Computed values

Calculations on ordered Cd0.5Zn0.5S in P3m1, No. 156 (ordered P3m1 structure with 38% unlike-atom pairs) with GGA-PBE yield an energy relative to the P3m1 ordering with 25% unlike pairs of -0.061 meV atom⁻¹.
Calculations on ordered Ga0.5Al0.5N in P3m1, No. 156 (ordered P3m1 structure with 38% unlike-atom pairs) with optB86b-vdW (remark: doubtful: it includes the strain energy of another functional's geometry) yield an energy relative to the P3m1 ordering with 25% unlike pairs of 0.521 meV atom⁻¹.
With Stillinger-Weber (force field), we obtain for ordered Hg0.5Zn0.5Se in P63mc, No. 186 (ordered P3m1 structure with 50% unlike-atom pairs) an energy relative to the P3m1 ordering with 25% unlike pairs of -0.003 meV atom⁻¹.
Calculations on ordered InP0.5Sb0.5 in P3m1, No. 156 (ordered P3m1 structure with 38% unlike-atom pairs) with HSE03 (remark: doubtful: it includes the strain energy of another functional's geometry) yield an energy relative to the P3m1 ordering with 25% unlike pairs of 0.700 meV atom⁻¹.
Calculations on ordered ZnSe0.5S0.5 in P3m1, No. 156 (ordered P3m1 structure with 12% unlike-atom pairs) with Stillinger-Weber (force field) yield an energy relative to the P3m1 ordering with 25% unlike pairs of -1.082 meV atom⁻¹.
With PBEsol+D3(BJ), we obtain for Ga4TeSe2S in P3m1, No. 156 (ordered P3m1 structure with 0% unlike-atom pairs) an energy relative to the P3m1 ordering with 25% unlike pairs of -0.131 meV atom⁻¹.
Calculations on In4TeSe2S in P3m1, No. 156 (ordered P3m1 structure with 0% unlike-atom pairs) with PET-MAD-S 1.6 (machine-learned potential) (remark: doubtful: it includes the strain energy of another functional's geometry) yield an energy relative to the P3m1 ordering with 25% unlike pairs of -1.092 meV atom⁻¹.
Calculations on ordered Hg0.5Zn0.5S in P3m1, No. 156 (ordered P3m1 structure with 12% unlike-atom pairs) with GGA-PBEsol yield an energy relative to the P3m1 ordering with 25% unlike pairs of -0.869 meV atom⁻¹.
Calculations on HfSSe in P3m1, No. 156 (ordered P3m1 structure with 50% unlike-atom pairs) with PBE+D3(BJ) yield an energy relative to the P3m1 ordering with 25% unlike pairs of -2.542 meV atom⁻¹.
Calculations on ordered Sn0.5Si0.5C in P3m1, No. 156 (ordered P3m1 structure with 12% unlike-atom pairs) with PET-OMAD-S+D3(BJ) (machine-learned potential) yield an energy relative to the P3m1 ordering with 25% unlike pairs of 3.303 meV atom⁻¹.
With GGA-PBE, we obtain for MgZnSe2 in P3m1 (P3m1 order with 12% unlike pairs) an energy relative to the P3m1 ordering with 25% unlike pairs of -1.667 meV atom⁻¹.
Calculations on TiSiC2 in P63mc, No. 186 with GGA-PBE yield an energy relative to the P3m1 ordering with 25% unlike pairs of 53.21 meV atom⁻¹.